Simulation summary

- WS3 [No. 130]: hybrid DFT (HSE06) calculated direct band gap 1.520 eV